Formula; Case; Functional; Remark; Log10 of the uptake rate on Ru(0001) over that on methylated SiO2 (150 °C); Log10 of the uptake rate on Ru(0001) over that on methylated SiO2 (250 °C); Log10 of the uptake rate on Ru(0001) over that on methylated SiO2 (350 °C)
bare Ru(0001) versus amorphous SiO2 with 4.1 Si-CH3 per nm²; initial uptake of (1-ethyl-1,4-cyclohexadiene)(ethylbenzene)ruthenium with no inhibitor, precursor at 10 Pa; transition-state theory on r²SCAN+rVV10 (no better than guessing on published processes); "this method missed its lab check on sticking probabilities; first steps on ideal surfaces, not a film's selectivity; one patch of a glass that a learned potential made; the slab may have a lower form; this approach missed its lab check on selectivity; uptake on Ru(0001) may be too high; uptake on methylated SiO2 is rough"; 35.7; 30.4; 26.8